{"compound": "the reaction SiH4* → SiH3* + H* on Si-terminated CoSi2(111) precovered with 3.4 acac per nm²", "system": "1.49 nm² cell, acac: acetylacetonate", "method": "r2SCAN+rVV10//rev-vdW-DF2", "remark": "the same calculation in rev-vdW-DF2 missed its lab check on clean surfaces' barriers; the surface itself rearranges; the layer rearranges into a lower form than its reference; the layer has a lower arrangement that the search missed; counts from the reactant's rearranged layer; the top may be too high, as its layer is in a higher form than the reactant's", "activation barrier from the adsorbed reactant [eV]": 2.20}
{"compound": "amorphous In-Ga oxide (In:Ga = 3:1)", "system": "In atom (bonded to 6 O at 2.08 to 2.56 Å), defect-free, quenched sample 6", "method": "HSE06 on r2SCAN geometries", "remark": "such values missed their lab check, which had only other elements; a learned potential made the glass; the sign means little, as η is near 1", "quadrupole coupling C_Q of ¹¹⁵In [MHz]": -182}